{"formula": "Mg4CdO5", "sg": "I4/m", "case": "Cd-site Cu (Cu_Cd), 1 in 4", "xc": "vdW-DF-cx", "theoretical max. energy gap near E_F [eV]": 1.444, "theoretical gap between the highest occupied and lowest unoccupied levels [eV]": 0.299}